{"formula": "ZnCd2Te3", "sg": "Imm2", "xc": "HSE06@PBE", "calculated band gap [eV]": 1.6}